Computed values

crystal; symmetry; system; method; remark; result; observed
barium uranate (BaUO4); Pbcm; Pb incorporated on the Ba sublattice (PbBa), 1 in 4; AM05; doubtful: it includes the strain energy of another functional's geometry; substitution energy 4.4 eV; -
WMoCuAl9; P312; Ga incorporated on the Al sublattice (GaAl) (site 4 of 4), 1 in 27; DFT-PBEsol; -; substitution energy 0.2 eV; -
Ga4Al2AsSb5; C2; (100)-oriented surface, 19.2 Å film; DFT-HSE06; -; computed smallest direct gap 1.133 eV; -
La2CoPdC; P4/mmm; Cd incorporated on the Pd sublattice (CdPd), 1 in 6; DFT-PBEsol; -; substitution energy 0.7 eV; -
Y4Sc3InN8; P2/m; neutral Sc vacancy (site 1 of 2), 32-atom cell; AM05; doubtful: the moment doesn't fit the electron count, so bands are partly filled on this k-mesh; "computed widest gap near the Fermi level 0.659 eV; computed gap between filled and empty levels 0.000 eV"; -
HfMoSi4; P4/mmm; (110)-oriented surface, 9.1 Å film; DFT-PBEsol; -; surface energy 2.0 J/m²; -
V5MoMn4; P4/mmm; (101)-oriented surface, 5.6 Å film; DFT-PBEsol; -; density of states within about 0.2 eV of the Fermi level 1.016 states/eV per atom; -
LaCo3CuC; P6/mmm; B incorporated on the C sublattice (BC), 1 in 6; DFT-PBEsol; -; substitution energy -0.3 eV; -
Y6GeP2Se3; P-1; neutral Se-site vacancy (VSe) (site 2 of 2), 36-atom cell, from the pure elements; PET-OMat-S (machine-learned potential); -; formation energy 4.3 eV; -
Au7Ag5; C2/m; (010) surface, 13.0 Å film; DFT (LDA); -; density of states within about 0.2 eV of the Fermi level 0.266 states/eV per atom; -
gallium antimonide (GaSb); P4_2/mnm; -; DFT-PBEsol; doubtful: the gap is so narrow that the bands may be crossed or inverted; computed band gap 0.1 eV; GaSb (ZnS type, F-43m): band gap 0.7 eV (298 K)
CaNiRuGe2; I-4m2; -; MACE-MPA-0 (machine-learned potential); -; formation energy -0.5 eV per atom; -
SrLaAuGe; F-43m; Al substituting for Ge, 1 in 8; DFT-PBEsol; -; substitution energy 1.1 eV; -
ordered LaPSe0.5S0.5; Pnma; -; DFT-HSE06; -; volume 24 Å³ per atom; -
Sn3Pt2S10; C2/m; -; r2SCAN+D3(BJ); -; "lattice constant a 13.30 Å; lattice constant b 3.606 Å; lattice constant c 13.66 Å"; -
ordered In0.5Al0.5P0.5Sb0.5; R3m; -; DFT-r2SCAN; -; "lattice constant a 4.238 Å; lattice constant c 42.19 Å; density 4.472 g/cm³; mean distance to the nearest neighbour 2.559 Å; shortest distance between two atoms 2.374 Å"; -
Si5C; Cmc2_1; N incorporated on the C sublattice (NC), 1 in 6; OFR2; doubtful: it includes the strain energy of another functional's geometry; substitution energy -1.2 eV; -
L21 ZrPd2In; -; (110)-oriented surface, 9.2 Å film; DFT-HSE06; doubtful: it includes the strain energy of another functional's geometry; surface energy 1.4 J/m²; -
Y3Ag2Al; P-3m1; (10-10)-oriented surface, 17.5 Å film; DFT-r2SCAN; -; density of states within about 0.2 eV of the Fermi level 0.690 states/eV per atom; -
La5PtZn4; P4/mmm; (101)-oriented surface, 14.5 Å film; DFT-HSE06; -; computed band gap 0.0 eV; -
Ta3Mo; Immm; neutral Mo-site vacancy (VMo), 36-atom cell, Ta-rich; DFT-PBEsol; -; formation energy 3.0 eV; -
BaRh2Zn2; I4/mmm; (100)-oriented surface, 6.7 Å film; DFT-HSE06; -; work function 3.5 eV; -
ordered Hg0.5Zn0.5S0.5Se0.5; Cm; -; DFT (LDA); doubtful: it includes the strain energy of another functional's geometry; formation energy -0.5 eV per atom; -
Sc2SbSe; Pmmn; (001)-oriented surface, 20.7 Å film; DFT-r2SCAN; -; density of states within about 0.2 eV of the Fermi level 0.481 states/eV per atom; -
Sc2MnAgC; P4/mmm; neutral Sc-site vacancy (VSc), 30-atom cell, from the pure elements; DFT-r2SCAN; not the ground state; formation energy 3.7 eV; -
RbSrSb; P4/nmm; -; PET-OMat-S+D3(BJ) (machine-learned potential); -; "shear modulus (Hill average) 7.79 GPa; Young's modulus (Hill average) 20.23 GPa; elastic constant C11 30.13 GPa; elastic constant C12 6.11 GPa; elastic constant C13 12.24 GPa; elastic constant C33 29.95 GPa"; -
NiBiTe; P3m1; (11-20)-oriented surface, 8.0 Å film; DFT (LDA); -; work function 4.7 eV; -
CoAl2Si2; C2/m; (010)-oriented surface, 3.7 Å film; DFT-r2SCAN; -; work function 4.6 eV; -
TaNi2Al3; P4/mmm; neutral Ni-site vacancy (VNi), 24-atom cell, from the pure elements; r2SCAN+rVV10; -; formation energy 1.2 eV; -
Sc2Pt2In; P4/mbm; -; BEEF-vdW; doubtful; density of states within about 0.2 eV of the Fermi level 0.593 states/eV per atom; -
Sr2Pd; I4/mcm; (101)-oriented surface, 5.1 Å film; DFT-HSE06; -; density of states within about 0.2 eV of the Fermi level 0.492 states/eV per atom; -
CrP2; -; (100) film, about 7 Å thick, with W for the outermost Cr; PBEsol+DMFT; -; "largest lasting moment of a d shell in the paramagnet 0.193 μB; largest instantaneous moment of a d shell 1.841 μB; mass enhancement of the quasiparticles 1.094"; -